Relaxed structures from a DFT study of Be on B's site next to C on B's site in BN (P63/mmc); at the measured lattice

They can include metastable forms, forms that only their symmetry keeps from distorting, and reference structures, such as a clean host or a free molecule. Many lattices were held, and may come from another functional. Learned potentials proposed many of the starting structures, and made any amorphous part.

A supercell with the defect (46 B, 1 Be, 1 C and 48 N atoms, charge -1, net moment 1 μB), relaxed in r2SCAN:
96
Lattice="7.512 0 6.661 -7.512 0 6.661 0 -8.6741 -6.661" pbc="T T T"
N 1.237 -7.959 -4.995
N -1.244 -7.949 -4.995
B 0.008 -7.229 -4.995
B 1.246 -7.945 -1.663
B 3.751 -7.945 -1.682
N -0.005 -7.223 -1.657
N 2.499 -7.222 -1.668
B -0.006 -5.777 -1.65
B 2.499 -5.777 -1.67
N 1.247 -5.054 -1.66
B -1.258 -3.609 -1.652
B 1.246 -3.609 -1.662
N -0.005 -2.886 -1.658
B -3.761 -7.945 -1.649
B -1.258 -7.945 -1.647
N -2.509 -7.223 -1.648
B -2.51 -5.777 -1.64
N -1.257 -5.054 -1.648
N -3.819 -7.998 1.664
N -1.152 -8.002 1.665
N 3.781 -7.95 1.666
N 1.293 -7.941 1.665
B -5.004 -7.251 1.665
Be -2.481 -7.224 1.664
B 0.018 -7.237 1.665
B 2.531 -7.227 1.666
B 5.025 -7.226 1.666
N -4.973 -5.788 1.665
N -0.015 -5.757 1.666
N 2.511 -5.783 1.666
N 5.023 -5.782 1.667
N -2.441 -5.665 1.666
B -6.217 -5.071 1.665
B 1.248 -5.063 1.666
B 3.767 -5.059 1.667
B -3.703 -5.039 1.665
C -1.236 -5.029 1.674
N -3.743 -3.584 1.666
N -1.221 -3.619 1.666
N 1.265 -3.619 1.667
N 3.772 -3.619 1.667
B -2.483 -2.892 1.665
B 0.018 -2.893 1.666
B 2.513 -2.902 1.667
N 0.005 -1.45 1.666
N 2.5 -1.47 1.667
N -2.48 -1.445 1.664
B -1.236 -0.72 1.665
B 1.259 -0.729 1.666
B -1.258 -7.946 4.977
B 1.246 -7.945 4.993
N -2.509 -7.223 4.978
N -0.005 -7.223 4.987
N 2.499 -7.222 4.998
B -2.51 -5.777 4.971
B -0.006 -5.777 4.98
B 2.499 -5.777 5
N -3.761 -5.054 4.989
N -1.257 -5.054 4.979
N 1.247 -5.054 4.99
N 3.751 -5.054 5.002
B -3.762 -3.609 4.989
B -1.258 -3.61 4.982
B 1.246 -3.609 4.991
B 3.75 -3.609 5.001
N -5.013 -2.885 4.995
N -2.509 -2.886 4.987
N -0.005 -2.886 4.987
N 2.499 -2.885 4.995
N 5.003 -2.886 5.003
B -5.013 -1.439 4.997
B -2.51 -1.44 4.998
B -0.006 -1.44 4.994
B 2.499 -1.44 4.993
B 5.003 -1.44 4.993
N -3.761 -0.717 4.997
N -1.257 -0.718 4.996
N 1.247 -0.717 4.995
N 3.751 -0.717 4.994
N 0.021 -5.784 8.327
B -1.23 -5.06 8.327
N -1.231 -3.619 8.326
N 1.281 -3.622 8.326
B -2.484 -2.887 8.327
B 0.033 -2.905 8.326
B 2.526 -2.882 8.326
N -2.486 -1.453 8.327
N 0.041 -1.47 8.326
N 2.527 -1.436 8.326
B -3.761 -0.728 8.327
B -1.207 -0.73 8.326
B 1.275 -0.716 8.326
B 3.779 -0.722 8.326
B -0.006 -1.44 11.656
N -1.257 -0.718 11.654
N 1.247 -0.717 11.656

A supercell with the defect (46 B, 1 Be, 1 C and 48 N atoms, charge -1, net moment 1 μB), relaxed in HSE06:
96
Lattice="7.512 0 6.661 -7.512 0 6.661 0 -8.6741 -6.661" pbc="T T T"
N -1.243 -7.951 -4.996
N 1.238 -7.961 -4.995
B 0.009 -7.231 -4.995
B 1.245 -7.943 -1.664
B 3.75 -7.943 -1.685
N -0.006 -7.221 -1.657
N 2.498 -7.221 -1.67
B -0.007 -5.775 -1.652
B 2.498 -5.775 -1.672
N -1.258 -5.052 -1.651
N 1.246 -5.052 -1.662
B -1.259 -3.608 -1.655
B 1.245 -3.607 -1.663
N -0.006 -2.884 -1.66
B -3.763 -7.943 -1.647
B -1.259 -7.943 -1.645
N -2.51 -7.221 -1.646
B -2.511 -5.775 -1.64
N -3.82 -8.001 1.666
N -1.149 -8.005 1.666
N 3.783 -7.952 1.665
N 1.294 -7.943 1.665
B -5.005 -7.253 1.666
Be -2.48 -7.225 1.665
B 0.02 -7.237 1.665
B 2.532 -7.229 1.665
B 5.026 -7.228 1.665
N -4.972 -5.79 1.665
N -0.015 -5.758 1.665
N 2.512 -5.785 1.665
N 5.024 -5.784 1.666
N -2.439 -5.663 1.667
B -6.216 -5.073 1.665
B 1.248 -5.066 1.665
B 3.768 -5.062 1.666
B -3.701 -5.04 1.665
C -1.234 -5.029 1.673
N -3.742 -3.586 1.665
N -1.22 -3.622 1.666
N 1.266 -3.621 1.667
N 3.773 -3.621 1.666
B -2.48 -2.895 1.664
B 0.018 -2.895 1.666
B 2.514 -2.905 1.667
N 0.006 -1.452 1.665
N 2.501 -1.472 1.667
N -2.479 -1.447 1.664
B -1.235 -0.722 1.665
B 1.26 -0.732 1.666
B -1.259 -7.944 4.975
B 1.245 -7.943 4.994
N -2.51 -7.221 4.976
N -0.006 -7.221 4.987
N 2.498 -7.22 5
B -2.511 -5.775 4.971
B -0.007 -5.775 4.983
B 2.498 -5.775 5.002
N -3.762 -5.052 4.988
N -1.258 -5.052 4.982
N 1.246 -5.052 4.992
N 3.75 -5.052 5.003
B -3.763 -3.607 4.989
B -1.259 -3.608 4.985
B 1.245 -3.607 4.993
B 3.749 -3.607 5
N -5.014 -2.883 4.996
N -2.51 -2.884 4.989
N -0.006 -2.884 4.99
N 2.498 -2.883 4.994
N 5.002 -2.884 5.001
B -5.014 -1.438 4.999
B -2.511 -1.438 5
B -0.007 -1.438 4.996
B 2.498 -1.438 4.992
B 5.001 -1.438 4.99
N -3.762 -0.715 4.999
N -1.258 -0.716 4.999
N 1.246 -0.715 4.995
N 3.75 -0.715 4.991
N 0.022 -5.785 8.327
B -1.229 -5.062 8.327
N -1.23 -3.621 8.326
N 1.282 -3.624 8.326
B -2.483 -2.889 8.327
B 0.034 -2.907 8.326
B 2.527 -2.884 8.326
N -2.484 -1.455 8.327
N 0.043 -1.472 8.326
N 2.528 -1.438 8.325
B -3.761 -0.731 8.328
B -1.205 -0.733 8.326
B 1.276 -0.718 8.325
B 3.78 -0.724 8.325
B -0.007 -1.438 11.655
N -1.258 -0.716 11.652
N 1.246 -0.715 11.656

A supercell with the defect (46 B, 1 Be, 1 C and 48 N atoms, charge -1, net moment 1 μB), relaxed in PBEsol:
96
Lattice="7.512 0 6.661 -7.512 0 6.661 0 -8.6741 -6.661" pbc="T T T"
N -1.221 -7.96 -4.998
N 1.26 -7.969 -4.996
B 0.03 -7.238 -4.997
B 1.223 -7.935 -1.661
B 3.728 -7.936 -1.69
N 2.476 -7.213 -1.673
B 2.475 -5.768 -1.675
N 1.224 -5.044 -1.655
B 1.223 -3.599 -1.657
B -3.785 -7.936 -1.639
B -1.281 -7.936 -1.637
N -2.532 -7.214 -1.633
N -0.028 -7.213 -1.647
B -2.534 -5.768 -1.622
B -0.029 -5.768 -1.64
N -1.28 -5.045 -1.629
N -0.028 -2.876 -1.649
N -3.796 -8.007 1.67
N -1.128 -8.011 1.668
N 3.804 -7.96 1.662
N 1.314 -7.948 1.664
B -4.983 -7.259 1.668
Be -2.458 -7.232 1.67
B 0.042 -7.243 1.666
B 2.555 -7.237 1.663
B 5.049 -7.235 1.662
N -4.947 -5.797 1.668
N 0.001 -5.761 1.665
N 2.533 -5.792 1.664
N 5.045 -5.791 1.663
N -2.409 -5.67 1.668
B -6.194 -5.08 1.666
B 1.271 -5.072 1.664
B 3.79 -5.069 1.663
B -3.681 -5.047 1.667
C -1.21 -5.038 1.663
N -3.72 -3.595 1.664
N -1.197 -3.638 1.664
N 1.29 -3.628 1.663
N 3.796 -3.628 1.664
B -2.459 -2.904 1.663
B 0.042 -2.903 1.663
B 2.538 -2.912 1.663
N -2.456 -1.457 1.663
N 0.027 -1.462 1.663
N 2.524 -1.478 1.664
B -1.213 -0.73 1.663
B 1.283 -0.739 1.664
B -1.281 -7.936 4.969
B 1.223 -7.935 4.994
N -2.531 -7.213 4.965
N -0.028 -7.213 4.98
N 2.476 -7.213 5.006
B -2.533 -5.768 4.955
B -0.029 -5.768 4.972
B 2.475 -5.768 5.008
N -3.785 -5.044 4.976
N -1.28 -5.045 4.962
N 1.224 -5.044 4.988
N 3.728 -5.044 5.018
B -3.785 -3.599 4.983
B -1.281 -3.6 4.972
B 1.223 -3.599 4.989
B 3.727 -3.599 5.011
B 6.231 -3.6 5.021
N -5.036 -2.875 4.996
N -2.532 -2.876 4.981
N -0.028 -2.876 4.981
N 2.476 -2.875 4.997
N 4.98 -2.876 5.012
B -5.036 -1.43 5
B -2.533 -1.431 4.999
B -0.029 -1.43 4.994
B 2.476 -1.43 4.993
B 4.979 -1.43 4.994
N -3.784 -0.708 5.002
N -1.28 -0.708 5
N 1.224 -0.707 4.995
N 3.728 -0.708 4.991
N 6.232 -0.708 4.992
N 0.045 -5.793 8.326
B -1.207 -5.069 8.324
N -1.208 -3.628 8.325
N 1.303 -3.632 8.325
B -2.461 -2.898 8.325
B 0.056 -2.915 8.325
B 2.548 -2.891 8.324
N -2.463 -1.462 8.326
N 0.064 -1.479 8.325
N 2.549 -1.445 8.323
B -3.736 -0.739 8.328
B -1.184 -0.742 8.327
B 1.297 -0.724 8.324
B 3.802 -0.732 8.323
B -0.029 -1.43 11.659
N 1.224 -0.707 11.658

A supercell with the defect (46 B, 1 Be, 1 C and 48 N atoms, charge -1, net moment 1 μB), relaxed in RPBE:
96
Lattice="7.512 0 6.661 -7.512 0 6.661 0 -8.6741 -6.661" pbc="T T T"
N -1.237 -7.954 -4.996
N 1.244 -7.963 -4.995
B 0.015 -7.233 -4.995
B 1.239 -7.941 -1.663
B 3.743 -7.941 -1.691
N -0.012 -7.218 -1.652
N 2.492 -7.218 -1.673
B 2.491 -5.773 -1.674
N 1.24 -5.05 -1.66
B 1.24 -3.604 -1.66
N -0.012 -2.881 -1.656
B -3.769 -7.941 -1.64
B -1.265 -7.942 -1.639
N -2.516 -7.219 -1.636
B -2.517 -5.773 -1.631
B -0.013 -5.773 -1.647
N -1.264 -5.05 -1.641
N -3.811 -8.001 1.666
N -1.146 -8.005 1.665
N 3.788 -7.955 1.665
N 1.299 -7.944 1.664
B -4.998 -7.254 1.666
Be -2.474 -7.228 1.665
B 0.026 -7.239 1.665
B 2.539 -7.232 1.664
B 5.033 -7.23 1.665
N -4.965 -5.792 1.666
N -0.011 -5.76 1.665
N 2.518 -5.787 1.665
N 5.03 -5.786 1.665
N -2.43 -5.669 1.666
B -6.21 -5.075 1.666
B 1.256 -5.067 1.665
B 3.774 -5.064 1.666
B -3.697 -5.043 1.665
C -1.228 -5.034 1.669
N -3.737 -3.589 1.664
N -1.214 -3.628 1.665
N 1.274 -3.623 1.666
N 3.78 -3.623 1.666
B -2.476 -2.898 1.664
B 0.026 -2.897 1.665
B 2.521 -2.907 1.666
N -2.472 -1.451 1.664
N 0.012 -1.455 1.665
N 2.508 -1.473 1.667
B -1.229 -0.724 1.665
B 1.267 -0.733 1.666
B -1.265 -7.941 4.969
B 1.239 -7.941 4.994
N -2.516 -7.219 4.966
N -0.012 -7.218 4.982
N 2.492 -7.218 5.004
B -2.517 -5.773 4.962
B -0.013 -5.773 4.978
B 2.491 -5.773 5.006
N -1.264 -5.05 4.973
N -3.768 -5.05 4.982
N 1.24 -5.049 4.991
N 3.744 -5.049 5.01
B -3.769 -3.605 4.987
B -1.265 -3.605 4.98
B 1.24 -3.604 4.991
B 3.743 -3.605 5.004
B 6.247 -3.605 5.012
N -5.02 -2.881 4.997
N -2.516 -2.882 4.987
N -0.012 -2.881 4.986
N 2.492 -2.881 4.995
N 4.996 -2.882 5.005
B -5.02 -1.435 5.001
B -2.516 -1.436 5.002
B -0.013 -1.436 4.996
B 2.492 -1.435 4.991
B 4.996 -1.436 4.989
N -3.768 -0.713 5.003
N -1.264 -0.714 5.001
N 1.24 -0.713 4.995
N 3.744 -0.713 4.988
N 0.029 -5.787 8.327
B -1.223 -5.064 8.327
N -1.224 -3.623 8.327
N 1.287 -3.627 8.326
B -2.477 -2.891 8.327
B 0.04 -2.909 8.326
B 2.532 -2.886 8.325
N -2.479 -1.456 8.327
N 0.048 -1.474 8.325
N 2.534 -1.44 8.325
B -3.753 -0.732 8.328
B -1.201 -0.736 8.326
B 1.281 -0.719 8.325
B 3.786 -0.727 8.325
B -0.013 -1.435 11.656
N -1.264 -0.713 11.65
N 1.24 -0.713 11.657
